First-principles data

Within GGA-PBEsol, a (0001) film of Ag$_{3}$Sn (about 7 Å thick, with Pb for the outermost Sn) (remark: doubtful) is found to have a density of states within about 0.2 eV of the Fermi energy of 0.425 states/eV per atom. The (001) surface of Ba4AgGe (C2/c) (12.3 Å film) was studied in HISS, where its electron work function equals 2.27 eV.